Simulation summary

Compound; Space group; System; Method; Remark; Result
SnWO5; Pmc2_1; -1.6% biaxial strain in the (100) plane; PBE; -; "energy relative to the unstrained cell 1.218 meV/atom; mean in-plane stress, positive in tension -0.329 GPa"
Co5Ag2Cu; P3m1; -1.5% biaxial strain in the (0001) plane; PBEsol; -; strain normal to the (0001) plane 1.053 %
2H-silver; -; +0.75% biaxial strain in the (0001) plane; PBE; without LO-TO splitting; top optical phonon 157 cm⁻¹
MgZnO2; R-3m; +2.4% biaxial strain in the (0001) plane, other dimensions held; rigid-ion Morse (force field); without LO-TO splitting; top optical phonon 666 cm⁻¹
Co3Ni2Si10; Immm; -; SevenNet-l3i5 (machine-learned potential); without LO-TO splitting; top optical phonon 424 cm⁻¹
GaAl2BBi4; P3m1; -; PBE; -; "lattice constant a 4.377 Å; lattice constant c 14.57 Å; density 6.668 g/cm³; mean distance to the nearest neighbour 2.641 Å"
MgSnO2; Imma; -; PBE+D3(BJ); -; hole mass (harmonic mean over directions) 0.460 m_e
PbGeSi4N8; R3m; -; PET-MAD-S 1.6 (machine-learned potential); -; elastic constant C44 172.2 GPa
AgCdInSb2; Cmc2_1; -1% biaxial strain in the (001) plane; PBE+SOC; -; density of states within about 0.2 eV of the Fermi level 0.355 states/eV per atom
KBiO2; R-3m; -; mBJ; -; theoretical band gap 1.94 eV
potassium tantalate (KTaO3); Pm-3m; +1.6% biaxial strain in the (001) plane; MACE-MPA-0 (machine-learned potential); -; "energy relative to the unstrained cell 8.323 meV/atom; mean in-plane stress, positive in tension 6.157 GPa"
GeBi2SeTe3; Imm2; -; LDA; -; energy of formation -0.05 eV per atom
GeSb2S4; R3m; -0.75% biaxial strain in the (0001) plane; rev-vdW-DF2; -; "energy relative to the unstrained cell 0.935 meV/atom; mean in-plane stress, positive in tension -0.783 GPa"
lonsdaleite (carbon); -; -; PBEsol; -; lowest optical phonon at the zone centre (negative if imaginary) 523.0 cm⁻¹
SiGe5N8; I-4; +1% biaxial strain in the (001) plane; PBE; -; strain normal to the (001) plane -1.055 %
Mg2TiGeO6; R3; -0.5% biaxial strain in the (0001) plane; MACE-MPA-0 (machine-learned potential); -; "energy relative to the unstrained cell 0.623 meV/atom; mean in-plane stress, positive in tension -1.962 GPa"